Relaxed structures from a DFT study of these cases:
- an O vacancy with added Cl near the interface of monoclinic HfO2(001) on amorphous SiO2
- an O vacancy near the interface of monoclinic HfO2(001) on amorphous SiO2

They can include metastable forms and reference structures, such as a clean host or a free molecule. Learned potentials proposed many of the starting structures, and made any amorphous part.

A periodic cell (ClHf50O177Si39, charge +1), relaxed in r2SCAN:
267
Lattice="11.4649 0 0 0.1224 11.5557 0 0 0 26.6217" pbc="T T T"
O 0.52 4.092 0.045
O 10.501 1.848 0.089
O 2.914 8.654 0.104
O 7.96 8.844 0.085
O 3.459 11.336 0.066
O 1.2 6.743 0.229
O 6.189 4.168 0.271
O 2.805 2.313 0.492
O 9.665 5.339 0.506
O 0.62 9.331 0.518
O 7.481 0.274 0.602
Hf 5.711 11.421 0.629
O 5.491 7.019 0.763
Hf 3.578 6.798 0.966
Hf 10.023 9.041 0.959
Hf 0.8 2.263 1.193
Hf 7.787 4.527 1.212
Hf 4.753 3.21 1.336
Hf 9.151 0.81 1.378
Hf 2.438 10.131 1.535
Hf 0.153 5.604 1.567
O 3.645 4.912 1.742
Hf 6.856 8.022 1.654
O 1.214 0.34 1.755
O 8.341 2.723 1.788
O 5.879 9.76 1.865
O 10.669 7.388 2
O 5.51 1.487 2.335
O 7.787 6.205 2.446
O 10.167 10.725 2.397
O 0.95 3.806 2.522
O 3.328 8.395 2.576
O 10.847 1.786 2.723
O 8.648 8.71 2.714
O 6.333 4.07 2.795
O 1.718 6.311 2.808
O 3.889 11.01 2.759
O 3.59 2.893 3.211
O 10.357 5.154 3.222
O 8.175 0.598 3.268
O 1.285 9.779 3.273
O 5.934 7.634 3.488
Hf 0.257 0.047 3.632
Hf 7.188 2.343 3.644
Hf 2.672 4.659 3.666
Hf 9.541 7.016 3.694
Hf 4.879 9.399 3.719
Hf 4.019 1.098 3.991
Hf 10.906 3.394 4.123
Hf 6.367 5.738 4.137
Hf 1.813 7.973 4.111
Hf 8.724 10.349 4.074
O 1.979 0.852 4.379
O 4.366 5.466 4.444
O 6.706 10.081 4.436
O 8.897 3.083 4.488
O 11.27 7.599 4.571
O 5.913 1.368 5.011
O 10.6 10.599 5.046
O 1.35 3.692 5.066
O 8.266 5.982 5.096
O 3.696 8.305 5.155
O 11.193 1.522 5.324
O 4.417 10.775 5.327
O 6.644 3.843 5.353
O 2.113 6.141 5.394
O 9.003 8.445 5.378
O 3.646 2.099 5.883
O 10.546 4.452 5.934
O 1.418 9.017 5.924
O 8.335 11.366 5.911
O 6.015 6.664 6.037
Hf 1.642 1.803 6.246
Hf 6.338 11.021 6.244
Hf 8.53 4.119 6.304
Hf 3.984 6.455 6.33
Hf 10.906 8.69 6.336
Hf 9.956 0.472 6.69
Hf 5.371 2.812 6.66
Hf 0.813 5.147 6.734
Hf 3.153 9.721 6.725
Hf 7.759 7.41 6.762
O 2.163 11.497 7.001
O 9.043 2.302 7.117
O 4.416 4.606 7.071
O 6.794 9.203 7.095
O 11.389 6.952 7.258
O 6.279 1.117 7.625
O 1.689 3.446 7.653
O 8.637 5.731 7.734
O 10.952 10.346 7.652
O 4.07 8.032 7.773
O 0.149 1.363 7.935
O 4.853 10.589 7.897
O 7.082 3.695 7.953
O 2.501 6.017 8.004
O 9.413 8.276 8.085
O 8.895 0.147 8.534
O 4.346 2.513 8.507
O 2.072 9.38 8.537
O 11.195 4.82 8.585
O 6.74 7.124 8.669
Hf 7.974 1.948 8.872
Hf 3.417 4.333 8.873
Hf 5.76 8.893 8.909
Hf 1.122 11.179 8.854
Hf 10.31 6.626 9.093
Hf 4.834 0.656 9.194
Hf 0.139 3.003 9.277
Hf 7.211 5.285 9.362
Hf 2.552 7.616 9.44
Hf 9.459 9.916 9.407
O 2.79 0.37 9.559
O 9.678 2.519 9.846
O 5.188 5.004 9.763
O 7.455 9.625 9.764
O 0.6 7.186 10.003
O 6.669 0.908 10.231
O 2.052 3.33 10.179
O 11.335 10.271 10.234
O 9.042 5.468 10.337
O 4.529 7.838 10.405
O 7.393 3.389 10.505
O 5.17 10.318 10.505
O 0.525 1.177 10.551
O 2.93 5.683 10.583
O 9.788 8.015 10.853
O 4.418 1.692 10.973
Hf 2.462 1.593 11.159
O 11.285 3.966 11.191
O 2.238 8.852 11.164
O 9.018 11.011 11.205
O 6.821 6.205 11.507
Hf 9.237 3.742 11.574
Hf 4.834 5.933 11.562
Hf 7.099 10.565 11.622
Hf 10.654 0.219 11.826
Hf 6.198 2.292 11.776
Hf 0.224 8.298 11.861
Hf 4.022 9.336 11.875
Hf 1.541 4.711 11.96
O 5.071 3.964 12.346
O 7.445 8.849 12.433
Hf 8.442 7.148 12.463
O 1.591 6.822 12.559
Cl 2.534 11.22 12.575
O 9.558 1.876 12.685
O 2.568 2.997 12.719
O 11.059 9.982 12.723
O 7.224 0.768 12.869
O 4.118 7.618 12.997
O 7.566 3.22 13.071
O 9.409 5.058 13.063
O 5.26 10.678 13.082
O 3.382 5.282 13.232
O 10.583 7.158 13.3
O 4.841 1.826 13.496
Si 3.991 3.375 13.472
O 0.028 0.554 13.577
O 0.515 4.803 13.619
Si 2.832 6.77 13.606
Si 8.222 1.85 13.65
Si 10.65 5.619 13.979
O 1.321 9.228 14.104
Si 4.91 0.302 14.209
Si 0.279 10.651 14.31
O 8.059 6.931 14.4
O 3.552 0.18 15.032
O 3.902 3.603 15.025
O 2.442 7.114 15.116
O 10.398 10.19 15.113
O 6.069 0.278 15.317
O 8.135 1.753 15.264
Si 1.784 8.555 15.531
O 10.499 5.353 15.564
O 1.183 11.231 15.639
Si 8.106 7.186 15.99
Si 2.694 11.067 16.128
Si 6.823 1.382 16.224
O 2.955 9.456 16.185
O 9.214 8.293 16.378
O 0.449 8.449 16.413
Si 10.482 9.258 16.419
O 5.884 2.691 16.493
Si 4.468 3.508 16.526
O 6.649 7.651 16.463
O 4.6 5.049 16.97
O 8.51 5.928 16.965
Si 10.046 5.438 17.131
O 3.307 2.778 17.367
O 2.932 0.155 17.552
O 7.173 0.691 17.635
O 4.398 7.658 17.626
O 10.432 10.175 17.721
O 11.104 6.461 17.822
Si 5.915 8.246 17.761
O 6.223 9.83 17.765
O 2.328 6.04 17.998
Si 3.94 6.136 17.982
O 10.088 4.167 18.17
Si 2.825 1.572 18.322
Si 6.962 10.989 18.637
O 1.292 1.742 18.783
Si 0.934 6.299 18.789
O 6.45 7.689 19.197
Si 9.999 10.504 19.225
O 8.378 10.567 19.312
O 4.618 5.77 19.407
O 10.594 0.331 19.628
O 3.841 1.585 19.563
O 1.113 7.64 19.646
Si 10.662 4.194 19.725
O 0.593 5.025 19.728
O 5.889 11.33 19.791
Si 0.278 1.393 20.005
Si 5.928 6.444 20.082
O 10.6 9.349 20.193
O 10.938 2.741 20.336
O 7.156 5.419 20.256
O 1.742 10.016 20.483
Si 4.737 0.725 20.586
Si 0.622 8.832 20.588
O 9.631 4.895 20.756
O 1.171 0.892 21.275
O 5.702 1.738 21.381
Si 8.186 4.999 21.434
O 3.786 11.449 21.503
O 5.416 6.863 21.567
Si 2.191 11.125 21.595
O 7.664 3.558 22.028
O 5.145 4.211 22.003
O 0.566 8.353 22.135
Si 6.163 2.98 22.281
Si 4.996 5.708 22.617
O 8.206 6.154 22.602
O 1.769 10.507 23.054
O 3.509 5.851 23.163
Si 0.778 9.259 23.448
O 6.03 2.417 23.808
O 5.983 5.812 23.898
Si 7.384 6.585 23.947
O 10.821 9.782 23.991
O 7.125 8.155 24.223
O 10.15 0.686 24.307
O 11.186 3.003 24.406
O 1.737 4.594 24.387
O 8.311 10.397 24.477
O 3.526 1.431 24.559
Si 3.223 5.149 24.597
O 1.371 8.339 24.627
O 10.764 5.546 24.739
Si 9.836 10.754 24.793
Si 4.82 2.411 24.853
O 4.181 3.881 24.951
Si 0.329 4.356 25.051
Si 11.088 1.62 25.183
O 8.189 6.03 25.249
Si 7.295 9.399 25.258
O 1.131 1.104 25.657
Si 9.715 6.244 25.745
O 5.969 10.198 25.688
O 3.449 6.189 25.755
Si 2.766 1.107 25.953
O 10.167 7.75 26
Si 1.412 8.22 26.218
O 5.247 1.822 26.327
O 9.991 10.782 26.418

A periodic cell (ClHf50O177Si39, charge +1), relaxed in HSE06:
267
Lattice="11.4649 0 0 0.1224 11.5557 0 0 0 26.6217" pbc="T T T"
O 10.506 1.86 0.122
O 0.535 4.103 0.065
O 2.913 8.66 0.146
O 7.963 8.837 0.099
O 3.463 11.343 0.096
O 1.197 6.762 0.243
O 6.19 4.156 0.294
O 2.807 2.318 0.515
O 9.664 5.343 0.522
O 0.62 9.341 0.547
O 7.488 0.279 0.627
Hf 5.727 11.421 0.623
O 5.469 7.022 0.816
Hf 3.554 6.799 1.001
Hf 10.023 9.046 0.98
Hf 0.805 2.268 1.221
Hf 7.779 4.527 1.236
Hf 9.15 0.822 1.415
Hf 4.75 3.21 1.359
Hf 0.144 5.617 1.585
Hf 2.433 10.14 1.572
Hf 6.841 8.036 1.675
O 1.218 0.354 1.796
O 8.335 2.725 1.815
O 3.638 4.906 1.767
O 5.858 9.772 1.879
O 10.657 7.394 2.022
O 5.499 1.493 2.353
O 10.156 10.732 2.428
O 0.931 3.818 2.542
O 7.773 6.213 2.459
O 3.312 8.406 2.609
O 8.639 8.719 2.734
O 10.848 1.788 2.75
O 6.33 4.074 2.811
O 1.722 6.318 2.808
O 3.87 11.007 2.809
O 3.574 2.889 3.231
O 10.354 5.164 3.24
O 8.174 0.605 3.302
O 1.267 9.785 3.291
O 5.936 7.649 3.513
Hf 0.242 0.046 3.663
Hf 7.168 2.342 3.664
Hf 2.657 4.657 3.678
Hf 9.523 7.017 3.713
Hf 4.866 9.4 3.747
Hf 3.998 1.099 4.024
Hf 10.885 3.397 4.147
Hf 1.791 7.977 4.131
Hf 8.704 10.351 4.11
Hf 6.349 5.742 4.153
O 1.96 0.842 4.422
O 8.876 3.098 4.499
O 4.347 5.481 4.451
O 6.691 10.094 4.462
O 11.249 7.613 4.59
O 5.892 1.371 5.038
O 1.327 3.695 5.086
O 8.239 5.989 5.109
O 10.582 10.604 5.092
O 3.669 8.311 5.177
O 11.174 1.519 5.359
O 6.622 3.839 5.36
O 2.091 6.142 5.388
O 8.986 8.447 5.4
O 4.408 10.769 5.366
O 3.623 2.088 5.902
O 1.395 9.03 5.935
O 10.519 4.444 5.951
O 8.321 11.341 5.96
O 5.991 6.657 6.054
Hf 1.622 1.798 6.275
Hf 8.503 4.118 6.314
Hf 3.961 6.454 6.333
Hf 6.321 11.017 6.281
Hf 10.885 8.704 6.354
Hf 9.936 0.475 6.743
Hf 5.349 2.808 6.681
Hf 0.791 5.154 6.737
Hf 3.127 9.725 6.75
Hf 7.721 7.426 6.785
O 8.984 2.277 7.111
O 4.37 4.588 7.056
O 6.749 9.205 7.128
O 2.143 11.502 7.061
O 11.351 6.955 7.254
O 6.243 1.106 7.659
O 1.649 3.447 7.666
O 8.595 5.738 7.739
O 10.925 10.335 7.73
O 4.034 8.037 7.784
O 7.052 3.691 7.948
O 4.819 10.582 7.948
O 0.131 1.349 7.975
O 2.475 6.018 7.98
O 9.381 8.285 8.111
O 4.31 2.495 8.52
O 2.028 9.378 8.535
O 8.9 0.158 8.614
O 11.183 4.836 8.579
O 6.713 7.146 8.684
Hf 7.926 1.948 8.884
Hf 3.382 4.325 8.863
Hf 1.097 11.16 8.897
Hf 5.708 8.897 8.963
Hf 10.281 6.62 9.079
Hf 4.792 0.645 9.239
Hf 0.109 3.018 9.289
Hf 7.162 5.296 9.363
Hf 2.535 7.611 9.434
Hf 9.424 9.895 9.47
O 2.742 0.36 9.625
O 5.15 5.007 9.708
O 9.631 2.607 9.774
O 7.418 9.662 9.797
O 0.554 7.205 10.002
O 2.023 3.325 10.195
O 6.63 0.908 10.264
O 9.003 5.51 10.331
O 4.45 7.854 10.397
O 11.327 10.229 10.378
O 7.349 3.391 10.502
O 2.893 5.681 10.53
O 0.453 1.187 10.611
O 5.112 10.288 10.591
O 9.764 8.058 10.866
O 4.378 1.691 11
O 2.183 8.878 11.123
Hf 2.431 1.613 11.197
O 11.247 3.978 11.171
O 9.037 10.944 11.323
Hf 9.207 3.764 11.532
Hf 4.779 5.935 11.535
O 6.784 6.198 11.453
Hf 7.033 10.557 11.667
Hf 6.149 2.309 11.8
Hf 0.213 8.306 11.816
Hf 10.647 0.19 11.885
Hf 1.515 4.734 11.963
Hf 3.9 9.307 12.001
O 5.04 3.986 12.316
Hf 8.381 7.12 12.437
O 9.448 1.876 12.513
O 1.542 6.786 12.485
O 7.422 8.845 12.458
Cl 2.391 11.306 12.679
O 2.534 3.021 12.757
O 7.169 0.774 12.881
O 4.25 7.493 12.899
O 9.367 5.087 13.021
O 11.355 10.012 13.047
O 7.531 3.233 13.081
O 5.216 10.706 13.097
O 3.312 5.312 13.159
O 10.545 7.18 13.268
O 4.777 1.864 13.527
Si 3.943 3.515 13.467
Si 8.202 1.857 13.602
O 0.453 4.798 13.597
Si 2.8 6.923 13.576
O 11.151 0.792 13.733
O 2.352 8.696 13.794
Si 10.608 5.637 13.938
Si 4.904 0.344 14.21
O 7.945 6.844 14.36
Si 11.464 10.956 14.457
O 4.053 3.784 15.009
O 3.593 0.075 15.084
O 8.195 1.735 15.215
O 2.532 6.826 15.203
O 6.074 0.332 15.308
Si 2.012 8.372 15.388
O 10.241 10.446 15.359
O 1.256 11.061 15.447
O 10.428 5.349 15.514
O 0.448 8.449 15.774
Si 8.085 7.152 15.927
O 9.268 8.228 16.125
Si 2.715 10.945 16.117
Si 6.885 1.406 16.19
Si 10.531 9.155 16.303
O 2.911 9.348 16.298
O 5.996 2.741 16.47
Si 4.566 3.526 16.504
O 6.693 7.708 16.479
O 8.516 5.97 16.977
O 4.653 4.999 17.123
Si 10.049 5.458 17.089
O 3.404 2.657 17.198
O 2.764 0.091 17.533
O 7.224 0.698 17.596
O 11.179 6.459 17.715
O 4.451 7.636 17.651
Si 5.952 8.253 17.79
O 10.696 9.671 17.8
O 6.228 9.846 17.795
O 10.064 4.193 18.129
O 2.363 6.046 18.079
Si 3.972 6.133 18.054
Si 2.882 1.546 18.229
Si 7.058 10.991 18.598
O 1.399 1.883 18.744
Si 0.927 6.265 18.787
Si 10.145 10.399 19.129
O 8.527 10.524 19.113
O 6.488 7.708 19.227
O 10.766 0.269 19.259
O 3.97 1.484 19.397
O 4.623 5.832 19.501
Si 10.629 4.14 19.68
O 0.551 4.979 19.688
O 1.006 7.586 19.68
Si 0.329 1.365 19.848
O 6.085 11.352 19.837
Si 5.959 6.482 20.134
O 10.892 2.647 20.206
O 7.173 5.438 20.281
O 10.657 9.455 20.338
Si 4.814 0.705 20.524
O 1.84 9.902 20.474
Si 0.649 8.802 20.642
O 9.623 4.807 20.753
O 1.173 0.803 21.122
O 5.66 1.787 21.35
Si 8.192 4.975 21.448
O 3.823 11.444 21.406
Si 2.236 11.085 21.52
O 5.472 6.902 21.625
O 7.645 3.547 22.039
O 5.146 4.247 22.023
O 0.612 8.337 22.187
Si 6.137 2.993 22.283
O 8.239 6.129 22.614
Si 5.019 5.737 22.651
O 1.805 10.531 23.002
O 3.535 5.888 23.198
Si 0.822 9.296 23.463
O 5.994 2.397 23.794
O 6.015 5.814 23.923
Si 7.416 6.583 23.951
O 10.872 9.834 24.002
O 7.159 8.153 24.223
O 10.146 0.709 24.346
O 11.208 3.009 24.435
O 1.746 4.613 24.392
O 8.345 10.381 24.485
O 3.507 1.433 24.583
Si 3.232 5.162 24.616
O 1.414 8.406 24.66
O 10.78 5.551 24.765
Si 9.858 10.766 24.813
Si 4.804 2.41 24.86
O 4.182 3.885 24.947
Si 0.348 4.366 25.074
Si 11.092 1.634 25.22
O 8.213 6.035 25.254
Si 7.321 9.393 25.264
O 1.131 1.111 25.699
O 5.998 10.198 25.686
O 3.449 6.178 25.792
Si 9.729 6.248 25.765
Si 2.768 1.111 25.985
O 10.178 7.754 26.022
Si 1.417 8.24 26.246
O 5.236 1.822 26.331
O 9.997 10.784 26.437

A periodic cell (ClHf50O177Si39, charge +1), relaxed in HSE06:
267
Lattice="11.4649 0 0 0.1224 11.5557 0 0 0 26.6217" pbc="T T T"
O 0.536 4.083 0.043
O 10.513 1.831 0.091
O 2.909 8.653 0.102
O 7.965 8.835 0.087
O 3.47 11.329 0.085
O 1.22 6.737 0.234
O 6.173 4.153 0.296
O 2.802 2.303 0.509
O 9.656 5.305 0.519
O 0.615 9.313 0.525
O 7.477 0.264 0.613
Hf 5.713 11.405 0.64
O 5.494 7.016 0.746
Hf 3.584 6.792 0.93
Hf 10.021 9.022 0.959
Hf 0.802 2.245 1.201
Hf 7.774 4.504 1.229
Hf 9.147 0.799 1.39
Hf 4.742 3.202 1.373
Hf 2.429 10.116 1.547
Hf 0.149 5.593 1.572
Hf 6.849 8.009 1.657
O 1.213 0.327 1.772
O 8.33 2.701 1.801
O 3.635 4.918 1.752
O 5.869 9.743 1.872
O 10.656 7.366 2.004
O 5.495 1.47 2.361
O 10.154 10.707 2.401
O 0.932 3.79 2.527
O 7.77 6.186 2.453
O 3.308 8.371 2.572
O 10.844 1.764 2.728
O 8.642 8.688 2.708
O 6.328 4.044 2.812
O 1.685 6.285 2.831
O 3.876 10.982 2.776
O 3.57 2.875 3.217
O 10.349 5.134 3.224
O 8.171 0.576 3.276
O 1.276 9.761 3.277
O 5.915 7.606 3.478
Hf 0.244 0.022 3.64
Hf 7.175 2.311 3.658
Hf 2.651 4.641 3.674
Hf 9.525 6.988 3.692
Hf 4.861 9.369 3.723
Hf 4 1.076 4.006
Hf 10.885 3.372 4.132
Hf 6.346 5.715 4.149
Hf 1.792 7.95 4.117
Hf 8.704 10.321 4.08
O 1.964 0.826 4.396
O 6.687 10.055 4.44
O 8.88 3.065 4.495
O 4.349 5.428 4.465
O 11.251 7.585 4.569
O 5.893 1.342 5.028
O 1.328 3.67 5.078
O 8.244 5.957 5.105
O 10.578 10.577 5.053
O 3.673 8.28 5.157
O 11.181 1.494 5.331
O 4.405 10.746 5.332
O 6.631 3.812 5.368
O 2.1 6.111 5.405
O 8.983 8.413 5.364
O 3.628 2.08 5.886
O 10.525 4.415 5.94
O 1.397 8.99 5.926
O 8.316 11.326 5.916
O 5.993 6.637 6.033
Hf 6.32 10.992 6.249
Hf 1.626 1.776 6.257
Hf 8.512 4.09 6.316
Hf 3.967 6.42 6.338
Hf 10.883 8.661 6.33
Hf 9.935 0.448 6.698
Hf 5.351 2.787 6.679
Hf 0.794 5.112 6.744
Hf 3.131 9.696 6.728
Hf 7.741 7.378 6.763
O 2.145 11.473 7.02
O 9 2.263 7.11
O 4.411 4.583 7.108
O 6.759 9.16 7.088
O 11.347 6.904 7.234
O 6.25 1.086 7.639
O 1.668 3.411 7.672
O 8.604 5.698 7.749
O 10.927 10.317 7.664
O 4.04 8.004 7.772
O 0.132 1.331 7.948
O 4.834 10.559 7.897
O 7.057 3.66 7.973
O 2.489 5.972 8.017
O 9.388 8.248 8.039
O 8.878 0.122 8.53
O 4.312 2.472 8.507
O 2.055 9.353 8.527
O 11.171 4.771 8.585
O 6.705 7.074 8.669
Hf 7.946 1.908 8.873
Hf 3.389 4.287 8.893
Hf 5.737 8.85 8.898
Hf 1.099 11.144 8.862
Hf 10.254 6.57 9.056
Hf 4.804 0.621 9.207
Hf 0.122 2.968 9.301
Hf 7.146 5.242 9.406
Hf 2.517 7.586 9.435
Hf 9.44 9.878 9.387
O 2.764 0.341 9.577
O 7.442 9.601 9.729
O 9.655 2.519 9.81
O 5.13 4.916 9.843
O 0.565 7.141 9.932
O 6.635 0.873 10.243
O 2.032 3.292 10.211
O 11.331 10.174 10.245
O 8.988 5.421 10.364
O 4.503 7.784 10.402
O 7.366 3.322 10.52
O 5.172 10.279 10.479
O 0.49 1.08 10.579
O 2.881 5.661 10.63
O 9.724 7.959 10.739
O 4.383 1.673 10.989
O 2.213 8.825 11.136
Hf 2.413 1.549 11.174
O 11.282 3.915 11.221
O 9.029 10.976 11.189
O 6.737 6.123 11.501
Hf 9.237 3.647 11.567
Hf 4.746 5.876 11.639
Hf 7.11 10.51 11.597
Hf 0.112 8.278 11.739
Hf 6.171 2.246 11.787
Hf 4.014 9.294 11.824
Hf 10.696 0.017 11.936
Hf 1.533 4.704 12.03
Hf 8.386 7.05 12.406
O 7.456 8.778 12.37
O 4.995 3.879 12.477
O 1.488 6.911 12.606
Cl 2.606 11.172 12.577
O 9.559 1.749 12.703
O 10.985 9.818 12.743
O 2.531 2.95 12.766
O 7.192 0.712 12.872
O 9.352 4.96 13.042
O 4.082 7.647 13.005
O 7.562 3.134 13.061
O 5.342 10.562 13.061
O 10.462 7.082 13.207
O 3.273 5.383 13.294
Si 3.966 3.136 13.534
O 0.223 0.673 13.585
O 4.752 1.633 13.553
Si 8.22 1.77 13.641
O 0.471 4.821 13.647
Si 2.745 6.887 13.625
Si 10.56 5.577 13.94
Si 4.97 0.104 14.246
O 7.939 6.806 14.333
O 1.386 9.866 14.501
Si 0.56 11.278 14.833
O 3.843 3.496 15.055
O 2.36 7.463 15.077
O 3.833 11.21 15.115
O 8.17 1.712 15.258
O 6.116 0.267 15.351
O 10.338 5.266 15.507
O 10.605 10.865 15.493
O 9.037 8.774 15.576
Si 1.623 8.79 15.682
Si 8.132 7.442 15.792
O 1.387 0.377 15.989
Si 6.861 1.398 16.228
O 0.142 8.518 16.234
Si 10.291 9.482 16.266
O 5.953 2.744 16.428
O 6.702 7.806 16.414
Si 2.871 11.151 16.407
Si 4.556 3.59 16.496
O 2.558 9.585 16.747
O 4.682 5.172 16.775
O 8.829 6.562 16.988
Si 10.138 5.62 17.075
O 3.492 2.976 17.526
O 11.481 6.36 17.57
O 3.423 0.341 17.656
O 7.183 0.761 17.671
O 4.539 7.711 17.697
Si 6.064 8.288 17.804
O 9.945 9.799 17.784
O 6.366 9.864 17.892
Si 4.129 6.158 17.952
O 2.543 6.046 18.146
O 9.95 4.434 18.195
Si 3.039 1.724 18.422
O 1.459 1.734 18.702
Si 6.989 11.1 18.732
Si 1.075 6.254 18.775
O 10.758 0.247 19.234
O 6.647 7.639 19.18
Si 9.948 10.486 19.225
O 4.918 5.64 19.261
O 8.381 10.804 19.522
O 1.031 7.607 19.633
Si 10.657 4.213 19.673
O 0.619 4.989 19.673
Si 0.325 1.353 19.795
O 3.899 1.806 19.769
O 5.831 11.425 19.796
O 10.904 2.67 20.035
Si 6.115 6.383 20.044
O 7.342 5.384 20.3
O 10.621 9.431 20.253
O 1.788 9.95 20.471
Si 0.622 8.816 20.591
Si 4.744 0.79 20.69
O 9.764 4.795 20.89
O 1.093 0.837 21.138
Si 8.303 4.953 21.524
O 5.467 6.794 21.478
Si 2.152 11.118 21.55
O 3.739 11.487 21.508
O 5.78 1.661 21.555
O 5.226 4.169 22.001
O 7.739 3.531 22.119
O 0.566 8.336 22.136
Si 6.238 2.96 22.372
Si 5.042 5.678 22.567
O 8.285 6.135 22.658
O 1.702 10.535 23.013
O 3.55 5.81 23.104
Si 0.753 9.264 23.438
O 6.082 2.466 23.915
O 6.006 5.832 23.856
Si 7.41 6.586 23.962
O 10.789 9.764 23.978
O 7.155 8.156 24.224
O 10.173 0.674 24.316
O 11.243 2.977 24.407
O 1.727 4.657 24.366
O 8.302 10.411 24.485
O 3.55 1.43 24.584
Si 3.232 5.164 24.559
O 1.365 8.374 24.629
O 10.733 5.5 24.75
Si 9.831 10.75 24.794
Si 4.824 2.428 24.899
O 4.156 3.885 24.947
Si 0.343 4.348 25.052
Si 11.113 1.603 25.193
O 8.171 6.024 25.284
Si 7.301 9.399 25.265
O 1.15 1.085 25.676
O 3.465 6.216 25.704
O 5.972 10.184 25.697
Si 9.706 6.21 25.764
Si 2.785 1.1 25.974
O 10.173 7.71 26.017
Si 1.41 8.214 26.218
O 5.225 1.824 26.37
O 9.989 10.763 26.416
